Calculated properties

compound & space group & functional & remark & energy of formation [eV/atom] \\
\hline
Hf$_{2}$SnSSe$_{5}$ & No. 156 & HSE06+D3(BJ) & - & -1.22 \\
HfZrS$_{4}$ & No. 10 & vdW-DF & - & -1.84 \\
In$_{4}$Al$_{2}$N$_{5}$Sb & No. 156 & PET-MAD-S 1.6 (machine-learned potential) & - & -0.27 \\
Mg$_{2}$CdZn$_{2}$Se$_{5}$ & No. 160 & HSE & - & -1.05 \\
CaRhP & No. 187 & GGA-PBEsol & - & -0.98 \\
Mg$_{2}$Pd$_{3}$In & No. 166 & MS-B86bl & - & -0.53 \\
Sr$_{6}$ZrO$_{8}$ & No. 225 & MACE-MPA-0 (machine-learned potential) & - & -3.03 \\
Ba$_{3}$CaSe$_{4}$ & No. 123 & r²SCAN & - & -2.31 \\
sodium tetrachloromercurate(II) & No. 65 & BEEF-vdW & - & -1.40 \\
Mn2FeAl3 & P4/mmm & r²SCAN & doubtful: it relaxed to a cell whose proportions differ from the given one's by over 8% & -0.27 \\
NaSr$_{2}$InI$_{4}$Br$_{2}$ & No. 1 & PBEsol+D3 & doubtful: it includes the strain energy of another functional's geometry & -1.71 \\
AuCuHgSiS$_{4}$ & No. 82 & PET-OMAD-S (machine-learned potential) & - & -0.32 \\
Sn$_{3}$HgSeTe$_{3}$ & No. 38 & SCAN & - & -0.20 \\
RhAuCu$_{4}$ & No. 216 & r²SCAN & - & 0.05 \\
Ti$_{2}$V$_{2}$CN$_{3}$ & No. 65 & optPBE-vdW & - & -1.34 \\
ZnSiS$_{3}$ & No. 148 & DFT-LDA & doubtful: it relaxed to a cell whose proportions differ from the given one's by over 8% & -0.84 \\